Calculated properties

With HSE06, we obtain for a complex of one oxygen vacancy and 2 hydrogen atoms near the interface of amorphous Al₂O₃ with the β-Ga₂O₃(2̄01) substrate (3.1 Å into the a-Al₂O₃ from interface 1) (remark: one site in one model; a lower structure may be missing; its depth differs with its charge; not checked against measurements) a binding energy (positive if bound) relative to 2 separate atoms of interstitial H 5.3 Å into the amorphous Al2O3 (Fermi level at the CBM of β-Ga2O3) of 0.50 eV.